Calculations on LiNbTeO6 (R3) with HSE06 yield a calculated band gap of 3.93 eV.

Calculations on intermetallic ScHf7 (Immm, #71) with r2SCAN yield a plasma frequency of 2.25 eV, a rms Fermi velocity of 3.20 ×10⁵ m/s, a resistivity times mean free path of 32.8 ×10⁻¹⁶ Ω m², a lowest plasma frequency of 2.14 eV, a highest plasma frequency of 2.35 eV and a resistivity times mean free path along best axis of 31.0 ×10⁻¹⁶ Ω m².